First-principles data

## GaN$_4$PZn$_2$ (I$\bar{4}$, #82)
a search for hops corrected in HSE06 (with a learned potential, which alone relaxed some or all structures) results
copper interstitial migration energy along the most favorable pathway (HSE06): 0.97 eV

## CaHfO3 (R-3)
DFT-r2SCAN results
K$_0$: 142 GPa

## Al$_8$CoFe$_2$ (11$\bar{2}$) surface (C2/m, #12)
DFT-r2SCAN results
surface energy per unit area: 1.54 J/m²

## LaWSbO6 (P21/c)
DFT-r2SCAN results
magnetic moment per atom: 0.00 Bohr magnetons per atom